When a free-standing 2D crystal of Ga4TeSeS2 is calculated with PET-OMAD-S (machine-learned potential), the energy of mixing from Ga2SeS and Ga2TeS as such sheets is 2.617 meV/atom.